DFT results

formula	symmetry	system	theory	N(E) within ~0.2 eV of EF [states/eV per atom]
C1 La6 N2(100) slab	#2	d_slab = 10.7 Å	LDA	0.900